Calculated properties

compound, space group, theory, result
Ga2CuIr, #67, r2SCAN meta-GGA, absorption of a small sphere in water (400 to 700 nm) 8.7 μm²/μm³; absorption of a small sphere in water (700 to 1350 nm) 2.0 μm²/μm³
In2PtBa8, #12, r2SCAN meta-GGA, formation energy -0.40 eV/atom
AlInF4, #12, r2SCAN with spin–orbit coupling, valence spin splitting 0.00 meV; valence spin splitting coefficient α 0.00 eV Å; conduction spin splitting 0.00 meV; conduction spin splitting coefficient α 0.00 eV Å
Cr2TeSe2, #71, r2SCAN meta-GGA, interband ε2 (0.5 eV) 18; interband ε2 (0.75 eV) 14; interband ε2 (1 eV) 14; interband ε2 (1.25 eV) 13; interband ε2 (1.5 eV) 12; interband ε2 (2 eV) 10